First-principles data

According to DFT-PBEsol, Si4AsN3O2 (P1, no. 1) (P1 order with 46% unlike pairs) has a volume of 13.5 Å³/atom.

According to DFT-r2SCAN, Pb2NbTaO6 (P4/mmm, no. 123) (at 8 GPa) has a lattice constant a of 4.008 Å, a lattice constant c of 8.025 Å, a density of 10.10 g/cm³, a mean distance to the nearest neighbour of 2.156 Å, a shortest distance from O to its first shell of neighbours of 1.982 Å and a longest distance from O to its first shell of neighbours of 2.031 Å.